DFT (r2SCAN) run on silicon (Si), Pt_Si–Hᵢ, charge -1, C1 but nearly Cs symmetry, local vibrational mode: the 3rd highest of 3, a bend or wag of H across its bond to Pt (remark: the ground state's spin is unsure) finished: isotope shift of the harmonic wavenumber (³⁰Si in place of ²⁸Si at a nearby Si) = -1.2 cm-1
DFT (r2SCAN) run on 4H-silicon carbide, Sc_Si–Hᵢ, 4H polytype, charge 0, Cs symmetry, local vibrational mode: the highest of 4, mainly a stretch of C-H finished: isotope shift of the harmonic wavenumber (D in place of the defect's H) = -836.8 cm-1, harmonic H/D wavenumber ratio (D in place of the defect's H) = 1.364, isotope shift of the harmonic wavenumber (¹³C in place of ¹²C at a C 1.08 Å from the defect's H) = -8.5 cm-1
DFT (r2SCAN) run on alpha-alumina, C_O–Hf_Al, charge +1, C1 symmetry, local vibrational mode: the only one (remark: its lab check passed, but had no case like this; may lie within the host's longitudinal optical band) finished: isotope shift of the harmonic wavenumber (¹³C in place of ¹²C at the defect's C) = -20.9 cm-1
DFT (r2SCAN) run on monoclinic hafnium oxide, Va_Hf–Hᵢ, charge -1, at a 3-fold site of O, C1 symmetry, local vibrational mode: the 3rd highest of 3, shared by the defect's O and H (remark: its lab check passed, but had no case like this; the structure may be metastable in r2SCAN; the structure changed as it relaxed) finished: isotope shift of the harmonic wavenumber (¹⁸O in place of ¹⁶O at the defect's O) = -19.3 cm-1, isotope shift of the harmonic wavenumber (¹⁸O in place of ¹⁶O at an O 1.47 Å from the defect's O) = -15.1 cm-1
DFT (r2SCAN) run on wurtzite GaN [P63mc], In on Ga's site next to interstitial H, charge -1, Cs symmetry, local vibrational mode: the 3rd highest of 3 finished: isotope shift of the harmonic wavenumber (D in place of the defect's H) = -312.2 cm-1, harmonic H/D wavenumber ratio (D in place of the defect's H) = 1.351